We ran r2SCAN+rVV10 on AcPaHfS<sub>6</sub> [P-31c, No. 163] and found that its mean Bader charge (Ac) is 2.19 e, its mean Bader charge (Pa) is 2.38 e, its mean Bader charge (Hf) is 2.27 e and its mean Bader charge (S) is -1.14 e.
When Li4CaAs2 [R-3m] is calculated with r²SCAN, the mean Bader charge (Li) is 0.85 e, the mean Bader charge (Ca) is 1.43 e and the mean Bader charge (As) is -2.42 e.
When TaMnB<sub>2</sub> [Pnma, No. 62] is calculated with r²SCAN, the mean Bader charge (Ta) is 1.52 e, the mean Bader charge (Mn) is 0.31 e and the mean Bader charge (B) is -0.92 e.
When Sc<sub>5</sub>Te<sub>6</sub> [P-3m1, No. 164] is calculated with r2SCAN+rVV10, the mean Bader charge (Sc) is 1.55 e and the mean Bader charge (Te) is -1.29 e.
We ran r²SCAN on Y<sub>3</sub>Pt<sub>2</sub>Zn<sub>9</sub> [Immm, No. 71] and found that its mean Bader charge (Y) is 1.69 e, its mean Bader charge (Pt) is -1.37 e and its mean Bader charge (Zn) is -0.26 e.
We ran r²SCAN on NbFeRu<sub>2</sub> [Fm-3m, No. 225] and found that its mean Bader charge (Nb) is 1.29 e, its mean Bader charge (Fe) is 0.49 e and its mean Bader charge (Ru) is -0.89 e.
We ran r2SCAN+rVV10 on CuHTe [P-1] and found that its mean Bader charge (Cu) is 0.17 e, its mean Bader charge (H) is -0.02 e and its mean Bader charge (Te) is -0.15 e.
We ran r2SCAN+rVV10 on Y<sub>3</sub>TeBr<sub>7</sub> [Cm, No. 8] and found that its mean Bader charge (Y) is 2.03 e, its mean Bader charge (Te) is -1.11 e and its mean Bader charge (Br) is -0.71 e.
We ran r²SCAN on Na<sub>5</sub>UO<sub>2</sub>(HSO<sub>4</sub>)(SO<sub>4</sub>)<sub>3</sub>·H<sub>2</sub>O [P-1, No. 2] and found that its mean Bader charge (Na) is 0.91 e, its mean Bader charge (U) is 3.14 e, its mean Bader charge (H) is 0.65 e, its mean Bader charge (S) is 4.08 e and its mean Bader charge (O) is -1.36 e.
We ran r2SCAN+rVV10 on Ba<sub>5</sub>Bi<sub>2</sub> [C2/c, No. 15] and found that its mean Bader charge (Ba) is 0.79 e and its mean Bader charge (Bi) is -1.93 e.
When FeCl<sub>2</sub>F<sub>2</sub> [Cmmm, No. 65] is calculated with r2SCAN+U+rVV10, the mean Bader charge (Fe) is 1.98 e, the mean Bader charge (Cl) is -0.27 e and the mean Bader charge (F) is -0.72 e.
When Ca<sub>7</sub>Sb<sub>3</sub>N<sub>2</sub> [I4/mmm, No. 139] is calculated with r2SCAN+rVV10, the mean Bader charge (Ca) is 1.39 e, the mean Bader charge (Sb) is -1.95 e and the mean Bader charge (N) is -1.95 e.
When HoPt2In [P63/mmc] is calculated with r²SCAN, the mean Bader charge (Ho) is 1.74 e, the mean Bader charge (Pt) is -1.19 e and the mean Bader charge (In) is 0.65 e.
We ran r²SCAN on CuNiSe<sub>4</sub> [P2<sub>1</sub>/c, No. 14] and found that its mean Bader charge (Cu) is 0.53 e, its mean Bader charge (Ni) is 0.61 e and its mean Bader charge (Se) is -0.29 e.
When Gd<sub>2</sub>Ir<sub>3</sub>Al<sub>9</sub> [Cmcm, No. 63] is calculated with r²SCAN, the mean Bader charge (Gd) is 1.39 e, the mean Bader charge (Ir) is -5.02 e and the mean Bader charge (Al) is 1.37 e.
We ran r2SCAN+rVV10 on Rb<sub>3</sub>Ce<sub>3</sub>PuS<sub>8</sub> [R-3m, No. 166] and found that its mean Bader charge (Rb) is 0.81 e, its mean Bader charge (Ce) is 1.93 e, its mean Bader charge (Pu) is 1.89 e and its mean Bader charge (S) is -1.27 e.
When SrMg<sub>2</sub>Zn [P4/nmm, No. 129] is calculated with r²SCAN, the mean Bader charge (Sr) is 1.25 e, the mean Bader charge (Mg) is 0.57 e and the mean Bader charge (Zn) is -2.39 e.
We ran r²SCAN on MgPd<sub>4</sub>In<sub>3</sub> [I4/mmm, No. 139] and found that its mean Bader charge (Mg) is 1.61 e, its mean Bader charge (Pd) is -0.82 e and its mean Bader charge (In) is 0.55 e.
When NH<sub>4</sub>YbP<sub>2</sub>O<sub>7</sub> [P2<sub>1</sub>/c, No. 14] is calculated with r²SCAN, the mean Bader charge (N) is -1.17 e, the mean Bader charge (H) is 0.51 e, the mean Bader charge (Yb) is 2.30 e, the mean Bader charge (P) is 3.88 e and the mean Bader charge (O) is -1.56 e.
When TiV<sub>6</sub>W<sub>5</sub> [Immm, No. 71] is calculated with r²SCAN, the mean Bader charge (Ti) is 1.10 e, the mean Bader charge (V) is 0.62 e and the mean Bader charge (W) is -0.97 e.
When Sr<sub>4</sub>Zn<sub>2</sub>Ga [R-3m, No. 166] is calculated with r²SCAN, the mean Bader charge (Sr) is 1.18 e, the mean Bader charge (Zn) is -1.57 e and the mean Bader charge (Ga) is -1.57 e.
We ran r2SCAN+rVV10 on C<sub>14</sub>H<sub>8</sub>Cl<sub>2</sub>N<sub>4</sub>O<sub>2</sub> [C2/m, No. 12] and found that its mean Bader charge (C) is 0.51 e, its mean Bader charge (H) is 0.11 e, its mean Bader charge (O) is -1.19 e, its mean Bader charge (N) is -1.29 e and its mean Bader charge (Cl) is -0.21 e.
When TiCoNiSn [F-43m, No. 216] is calculated with r²SCAN, the mean Bader charge (Ti) is 1.34 e, the mean Bader charge (Co) is -0.59 e, the mean Bader charge (Ni) is -0.71 e and the mean Bader charge (Sn) is -0.04 e.
We ran r²SCAN on In<sub>5</sub>Sb [Amm2, No. 38] and found that its mean Bader charge (In) is 0.11 e and its mean Bader charge (Sb) is -0.55 e.
When (H<sub>3</sub>O)C<sub>2</sub>O<sub>2</sub>Cl<sub>3</sub>·5H<sub>2</sub>O [P-1, No. 2] is calculated with r2SCAN+rVV10, the mean Bader charge (C) is 1.12 e, the mean Bader charge (H) is 0.65 e, the mean Bader charge (O) is -1.27 e and the mean Bader charge (Cl) is -0.17 e.
When Fr6PoO6 [R-3] is calculated with r2SCAN+rVV10, the mean Bader charge (Fr) is 0.81 e, the mean Bader charge (Po) is 2.87 e and the mean Bader charge (O) is -1.29 e.
When CaY<sub>3</sub>S<sub>4</sub> [Pmmm, No. 47] is calculated with r²SCAN, the mean Bader charge (Ca) is 1.44 e, the mean Bader charge (Y) is 1.75 e and the mean Bader charge (S) is -1.67 e.
We ran r²SCAN on NaBaNdSi<sub>3</sub>O<sub>9</sub> [P2<sub>1</sub>2<sub>1</sub>2<sub>1</sub>, No. 19] and found that its mean Bader charge (Na) is 0.89 e, its mean Bader charge (Ba) is 1.68 e, its mean Bader charge (Nd) is 2.31 e, its mean Bader charge (Si) is 3.31 e and its mean Bader charge (O) is -1.64 e.
We ran r2SCAN+U on Fe<sub>2</sub>Mo<sub>3</sub>O<sub>8</sub> [Cmc2<sub>1</sub>, No. 36] and found that its mean Bader charge (Fe) is 1.51 e, its mean Bader charge (Mo) is 2.15 e and its mean Bader charge (O) is -1.18 e.
We ran r²SCAN on Bi<sub>2</sub>MgO<sub>4</sub> [P4<sub>2</sub>/mbc, No. 135] and found that its mean Bader charge (Bi) is 1.78 e, its mean Bader charge (Mg) is 1.76 e and its mean Bader charge (O) is -1.33 e.
We ran r²SCAN on TaW<sub>6</sub>Mo<sub>5</sub> [Immm, No. 71] and found that its mean Bader charge (Ta) is 0.71 e, its mean Bader charge (W) is -0.17 e and its mean Bader charge (Mo) is 0.07 e.
When InVO(PO4) [P-1] is calculated with r2SCAN+U, the mean Bader charge (In) is 1.43 e, the mean Bader charge (V) is 2.02 e, the mean Bader charge (P) is 3.88 e and the mean Bader charge (O) is -1.47 e.